DFT results

Q: What does r2SCAN meta-GGA give for strontium carbonate (SrCO3) (P21/m)?
A: The calculated energy gap is 5.24 eV.

Task: estimate the DFT (PBEsol) result for BiAuTe2 (R-3m) (remark: without LO-TO splitting).
Answer: ω_max(Γ) 206 1/cm

Q: What does r2SCAN+D3(BJ) give for SnZr2S5Se (P3m1) (under 1 GPa pressure)?
A: The atomic volume is 22.5 Å³ per atom.

Task: estimate the PET-OMat-S+D3(BJ) (machine-learned potential) result for Te4As3PI4 (P3m1).
Answer: atomic volume 31.1 Å³ per atom

Task: estimate the r2SCAN+SOC result for SnPt10Ge (P-1).
Answer: average DOS within approximately ±0.4 eV of the Fermi level 0.743 states/eV per atom

Q: What does PET-MAD-S 1.6+D3(BJ) (machine-learned potential) give for Sc2AlN3 (Immm) (-1.5% uniaxial strain along [001])?
A: The strain energy is 3.345 meV atom⁻¹ and the stress along the uniaxial loading direction (positive for tension) is -7.141 GPa.

Task: estimate the r2SCAN+D3(BJ) result for Nb3SeS5 (R3).
Answer: ΔE_f -1.20 eV atom⁻¹

Q: What does PET-MAD-S 1.6 (machine-learned potential) give for lead titanate (PbTiO3) (Imma)?
A: The highest phonon frequency at q = 0 for the cell used in the calculation is 776.5 1/cm.